compound; symmetry; system; functional; remark; result
ordered MoSe0.5Te1.5; Pmm2; -; HSE06@PBE; -; theoretical electronic band gap 1.05 eV
CoSnCl6; R3; -; DFT (LDA); -; magnetic moment 0.38 μB/atom
Y2CN3Br; Cmmm; -; MACE-MPA-0 (machine-learned potential); -; compression modulus 90 GPa
MgIn2S4; I41/amd; sodium incorporated on the magnesium sublattice (Na(Mg)), 1 in 4; DFT (PBEsol); -; "a-axis length 7.589 angstrom; unit-cell edge length c 10.99 angstrom; average distance from the dopant site to its 4 nearest neighbors 2.600 angstrom; lattice volume change on a per-atom basis 1.647 %"
Hf4CN (100) surface; Cmmm; 11.4 Å film; DFT (PBE); -; γ_surf 2.36 J/m²
WC-type NbN; -; -; rSCAN; -; density of states N(E) averaged over approximately EF ± 0.4 eV 0.103 states/eV per atom
PbGe2C (11-20) surface; P-6m2; 7.9 Å film; PET-MAD-S 1.6 (machine-learned potential); -; γ_surf 0.75 J/m²
scheelite-type RbTcO4 (001) surface; -; 9.8 Å film; DFT (PBE); -; ionization potential 7.17 eV
MoGe2; -; film, in (001) orientation,, about 12 Å thick, with Al for the outermost Ge; DFT (r2SCAN); -; theoretical electronic band gap 0.00 eV
SnGeO4; Cmmm; (100) surface, 13.1 Å film; PBE0@PBE; -; theoretical direct band gap 2.902 eV
ordered PbMo0.5W0.5O4; I-4; -; DFT (LDA); -; theoretical electronic band gap 2.49 eV
ordered Hf0.5Ti0.5N; P-6m2; tin incorporated on the titanium sublattice (Sn(Ti)), 1 in 9; DFT (PBEsol); -; substitutional energy 6.82 eV
MgSiO3 (100) surface; C2/m; 6.3 Å film; DFT (PBE); -; "⟨dNN⟩ 1.725 angstrom; slab thickness between the outermost nuclei 5.850 angstrom; minimum distance between any two atoms 1.635 angstrom"
ScInAlN3 (11-20) surface; P3m1; 4.7 Å film; revPBE; doubtful: it includes the strain energy of another functional's geometry; γ_surf 2.13 J/m²
PtHg2GaPb2; R-3m; -; DFT (r2SCAN); doubtful: it includes the strain energy of another functional's geometry; enthalpy of formation -0.05 eV/atom
Mn3Fe; Pm-3m; -; PET-OMat-S (machine-learned potential); -; θD from the mean sound velocity 467.3 K